Simulation summary

- diamond-cubic Ge in Fd-3m, Mg on Ge's site, at the measured lattice, charge -1, spin 1/2, about Cs symmetry, nucleus: Ge with 4 Ge at 2.45 Å, 3.88 Å from the atom with the most spin, mean of 2 alike: HSE06 (remark: not fully relaxed; probably depends on the cell's size; sensitive to the k-mesh; the isotropic part lacks core polarization) isotropic ⁷³Ge hyperfine coupling a -2.26 MHz, axial ⁷³Ge hyperfine coupling b (A∥ = a + 2b) -2.33 MHz
- argutite (GeO2), manganese on the germanium site (Mn_Ge), charge 0, spin 3/2, about D2h symmetry, nucleus: Ge with 6 O at 1.87 to 1.91 Å, 3.43 Å from the atom with the most spin, mean of 4 alike: PBEsol on HSE06 geometries (remark: the isotropic part lacks core polarization) isotropic ⁷³Ge hyperfine coupling a -1.02 MHz, axial ⁷³Ge hyperfine coupling b (A∥ = a + 2b) -0.10 MHz